formula  case  functional  remark  trap energy ET − EV for the 0/-1 transition, with EV of 4H-SiC [eV]  trap energy ET − EV for the -1/-2 transition, with EV of 4H-SiC [eV]
near-interface V_O at the 4H-SiC(1-100)/SiO2 interface  4.6 Å into the amorphous SiO2 from interface 2, at a site bonded to 2 Si  DFT-r2SCAN  one site in one model; one charge is only metastable; the same calculation in HSE06 missed its lab check  2.89  3.44